Compound, Symmetry, System, Functional, Remark, Magnetic moment per atom [μB/atom]
intermetallic U2Pd2Sn, "P4/mbm, tetragonal", -, DFT (r2SCAN), doubtful: the cell isn't fully relaxed, 1.1
AuCo2Sn2, Pmma, -, DFT (LDA), -, 0.0
ordered WVS0.5Te3.5, "P3m1, trigonal", -2% (0001) biaxial strain, TM, -, 0.1
ordered Hf2Fe2CuRhAl0.5In1.5, "Fmm2, orthorhombic", -, vdW-DF2, -, 0.0